Task: estimate the scalar-relativistic LDA result for an isolated pair of neutral Lu and Ta atoms (lowest electronic state found, head-on collision, by centre-of-mass energy) (remark: not checked against measurements; lacks spin-orbit coupling, which matters here).
Answer: closest-approach distance at 1 eV 1.839 Å, closest-approach distance at 3 eV 1.761 Å, closest-approach distance at 10 eV 1.608 Å, closest-approach distance at 30 eV 1.422 Å and closest-approach distance at 100 eV 1.181 Å

Task: estimate the scalar-relativistic CCSD(T) result for the P–Fe pair (neutral atoms, isolated) (lowest-lying state found, central collision (b = 0), energy in the centre-of-mass frame) (remark: not checked against measurements).
Answer: closest-approach distance at 3000 eV 0.3047 Å

Task: estimate the scalar-relativistic PBE0 result for the Hf–Hg pair (neutral atoms, isolated) (lowest-lying state found, central collision (b = 0), energy in the centre-of-mass frame) (remark: not checked against measurements).
Answer: closest-approach distance at 1000 eV 0.772 Å and closest-approach distance at 3000 eV 0.585 Å

Task: estimate the scalar-relativistic CCSD(T) result for the Si–Fe pair (neutral atoms, isolated) (lowest-lying state found, central collision (b = 0), energy in the centre-of-mass frame) (remark: not checked against measurements).
Answer: closest-approach distance at 1 eV 1.654 Å, closest-approach distance at 3 eV 1.552 Å, closest-approach distance at 10 eV 1.355 Å, closest-approach distance at 100 eV 0.886 Å, closest-approach distance at 300 eV 0.672 Å and closest-approach distance at 1000 eV 0.4499 Å

Task: estimate the scalar-relativistic PBE0 result for the Os–Hg pair (neutral atoms, isolated) (lowest-lying state found, central collision (b = 0), energy in the centre-of-mass frame) (remark: not checked against measurements; lacks spin-orbit coupling, which matters here).
Answer: closest-approach distance at 1 eV 2.257 Å, closest-approach distance at 3 eV 2.082 Å, closest-approach distance at 10 eV 1.831 Å, closest-approach distance at 30 eV 1.570 Å and closest-approach distance at 100 eV 1.275 Å

Q: What does scalar-relativistic Hartree-Fock give for the Os–Ir pair (neutral atoms, isolated) (lowest-lying state found, central collision (b = 0), energy in the centre-of-mass frame) (remark: not checked against measurements)?
A: The closest-approach distance at 1000 eV is 0.772 Å and the closest-approach distance at 3000 eV is 0.585 Å.

Task: estimate the scalar-relativistic CCSD(T) result for the Ru–Tl pair (neutral atoms, isolated) (lowest-lying state found, central collision (b = 0), energy in the centre-of-mass frame) (remark: not checked against measurements; lacks spin-orbit coupling, which matters here; less sure, as one determinant describes the pair poorly).
Answer: closest-approach distance at 10 eV 1.775 Å and closest-approach distance at 30 eV 1.535 Å

Q: What does scalar-relativistic LDA give for the Re–Os pair (neutral atoms, isolated) (lowest-lying state found, central collision (b = 0), energy in the centre-of-mass frame) (remark: not checked against measurements; lacks spin-orbit coupling, which matters here)?
A: The closest-approach distance at 1 eV is 1.652 Å, the closest-approach distance at 3 eV is 1.619 Å, the closest-approach distance at 10 eV is 1.534 Å, the closest-approach distance at 30 eV is 1.398 Å and the closest-approach distance at 100 eV is 1.196 Å.

Task: estimate the scalar-relativistic MP2 result for the Re–Ir pair (neutral atoms, isolated) (lowest-lying state found, central collision (b = 0), energy in the centre-of-mass frame) (remark: not checked against measurements; lacks spin-orbit coupling, which matters here; less sure, as one determinant describes the pair poorly).
Answer: closest-approach distance at 100 eV 1.213 Å